Within r2SCAN meta-GGA, RbGaS2 [C2/c] is found to have a ΔH<sub>f</sub> of -1.25 eV/atom. RuRh [C2/m] was studied in r2SCAN meta-GGA, where its ΔH<sub>f</sub> equals 0.01 eV/atom.